We ran r2SCAN on Heusler SnPd2Sc in Fm-3m, cubic and found that its calculated bandgap energy is 0.0 eV. Experiment gives it a band gap of 0 eV (BiF3 type, a metal, no gap).
We ran diffusion Monte Carlo on cohesion (with LDA's fixed nodes, against r2SCAN+rVV10) on Al2MgSiN4 in I-42m, tetragonal and found that its DMC correction to the cohesive energy is -0.13 eV per atom.
We ran LAK on Be2SrP2 in I4/mmm, tetragonal and found that its mass per unit volume is 3.27 g/cm^3 and its energy above the lowest-energy combination of other phases is -104 meV/atom.
When SnZnCuAgTe4 in I-4, tetragonal is calculated with r2SCAN, the energy above the lowest-energy combination of other phases is 1 meV/atom.